Q: What does optB88-vdW give for a (0 0 1)-oriented GaAl2PAs2 surface (Immm) (22.7 Å film)?
A: The theoretical band gap is 0.0 eV.

Task: estimate the MGGAC result for VSn2S5Se (Cm) (remark: doubtful: so small a gap may close between the k-points).
Answer: theoretical band gap 0.0 eV

Q: What does r2SCAN+SOC give for a P dopant on a Si site in Zr2TaSiC4 (P3m1) (1 in 4)?
A: The density of states within about 0.4 eV of the Fermi level is 0.337 states/eV per atom.

Task: estimate the HSE06+D3 result for a two-dimensional (2D) nanosheet of HfSn2Se6 (P-31m) (2 layers).
Answer: electron affinity 5.6 eV

Task: estimate the vdW-DF2 result for a (10-11)-oriented Fe5Co2 surface (R-3m) (10.1 Å film).
Answer: net moment 2.3 μB per atom

Task: estimate the r2SCAN result for a (11-20)-oriented AuBi2Te surface (R-3m) (4.2 Å film).
Answer: density of states within about 0.2 eV of the Fermi level 0.404 states/eV per atom

Task: estimate the MACE-MPA-0 (machine-learned potential) result for VFeSb (P6_3/mmc).
Answer: energy of formation 0.1 eV per atom

Q: What does HSE06 give for the neutral Ir vacancy in IrNi3Si2 (Pmc2_1) (24-atom cell)?
A: The density of states within about 0.4 eV of the Fermi level is 0.177 states/eV per atom.